Q: What does ωB97M-V//PBE0-D3(BJ) give for the gas-phase reaction Ti(OEt)4 + SiH4 → TiH(OEt)3 + SiH3(OEt) (remark: not checked against measurements)?
A: The heat of reaction at 298 K (ΔH, negative if exothermic) is 56.7 kJ/mol, the reaction Gibbs energy, ΔrG, at T = 298 K and p = 1 bar is 48 kJ/mol, the reaction Gibbs energy, ΔrG, at T = 500 K and p = 1 bar is 39 kJ/mol and the reaction Gibbs energy, ΔrG, at T = 700 K and p = 1 bar is 31 kJ/mol.

Q: What does ωB97M-V without VV10//ωB97X-D3(BJ) give for gaseous c-C6H12 (name: cyclohexane)?
A: The permanent dipole moment is 0.00 D and the orientationally averaged static electronic polarizability is 10.7 Å³.